Computed values

1. orthorhombic (Pca2_1) Hf0.5Zr0.5O2(001) ferroelectric capacitor with O-terminated IrO2(100) electrodes at zero bias, 8 cation planes thick, ordered alloy, rutile IrO2 strained to fit the film, abrupt single-domain model, polarization counted from cubic fluorite, with 1/2 O added for each outermost cation at its top interface, polarized toward the top interface, planes counted from the interface that the polarization points away from: r2SCAN+rVV10 (remark: not checked against measurements; an electrode reconstructed) out-of-plane polar off-centering of cations relative to anions in cation plane 2 0.29 Å, out-of-plane polar off-centering of cations relative to anions in cation plane 3 0.32 Å, out-of-plane polar off-centering of cations relative to anions in cation plane 4 0.32 Å, out-of-plane polar off-centering of cations relative to anions in cation plane 5 0.33 Å, out-of-plane polar off-centering of cations relative to anions in cation plane 6 0.34 Å, out-of-plane polar off-centering of cations relative to anions in cation plane 7 0.33 Å
2. ordered ZnSe0.25S0.75 in P-43m, Ir_{Zn}, atomically ordered alloy: DD-RSH-CAM (remark: a charge may not be stable) minimum stable charge state -2 e
3. a shorted capacitor of polar (Pca21) Hf0.5Zr0.5O2 (001) between Ti-ended TiN(111) electrodes, 8 cation planes thick, ordered alloy, rock-salt TiN strained to fit the film, single domain, polarization counted from cubic fluorite, with Ga in place of all the outermost cations and 1/2 O removed for each outermost cation at its top interface, at the top electrode: PBEsol on r2SCAN+rVV10 geometries (remark: the same calculation in r2SCAN+rVV10 missed its lab check; an interface reacted; includes any change in the interface's bonding) change in electron barrier height on polarisation reversal (pointing away from the electrode minus towards it) 0.53 eV
4. antipolar orthorhombic (Pbca) HfO2 with La on 6.25% of the cation sites and compensating vacancies on 1.56% of the O sites, clamped to the polar phase's (001) plane at +3% biaxial strain, in its own lowest orientation, one quasi-random Hf30La2O63 cell: HSE06 on r2SCAN+rVV10 geometries (remark: not checked against measurements) theoretical energy gap (counting any defect levels) 5.7 eV
5. W2C in P-31m, dissolved Sb, rich limits set by the pure elements or spontaneous vacancies, ignoring other compounds: PBEsol on r2SCAN geometries (remark: not checked against measurements; a lower, disordered structure isn't counted; this route is in doubt) equilibrium interstitial diffusion activation energy Q in the W-rich limit, measured from its lowest-energy site 4.86 eV, equilibrium interstitial diffusion activation energy Q in the C-rich limit, measured from its lowest-energy site 4.97 eV
6. shorted KNbO3-based FeCAP (P4mm phase, (001) orientation) with Au(001) electrodes, 16 cation planes thick, ending in NbO2 below and KO above, fcc Au strained to fit the film, abrupt single-domain model, polarized toward the top interface, reached by spontaneous reversal from the opposite polarity, at the interface that the polarization points toward: r2SCAN+rVV10 (remark: not checked against measurements) areal density of K(film)–Au(electrode) contacts 31.7 per nm², min. contact length (film K to electrode Au) 3.08 Å, average K(film)–Au(electrode) contact distance 3.81 Å
7. methyl-terminated OSG (SiCOH) with Me/Si ≈ 0.33 (Si30C10O55H30 cell), reaction Si-CH3 + CH3OH → Si-OCH3 + CH4 of one molecule with one Si-CH3 bond, for one representative 1.84 Å Si–C bond, attacked Si coordinated by 3 O and 1 C, leaving C by 3 H and 1 Si, at 109°, 111° and 112° to the breaking bond: rev-vdW-DF2 on r2SCAN+rVV10 geometries (remark: barely checked against measurements; the glass is a bond-switching model; probably about 0.2 eV too low, to judge by coupled cluster on molecules) E(TS) − E(free molecule) − E(empty glass) 1.54 eV, activation energy relative to the molecule's lowest-energy state next to the bond 1.85 eV
8. amorphous multicomponent oxide with In, Ga and Zn cations in a mole ratio of 3:2:1, Ga atom (bonded to 4 O; 3.64 Å from the defect) at an O vacancy (charge +2; the missing O was bonded to 2 In, 1 Ga and 1 Zn; nearest metals Ga at 2.0 Å, In at 2.1 Å, Zn at 2.2 Å, In at 2.2 Å and In at 3.4 Å): HSE06 on r2SCAN geometries (remark: such values missed their lab check; a learned potential made the glass) ⁷¹Ga NMR quadrupolar coupling parameter C_Q 14.4 MHz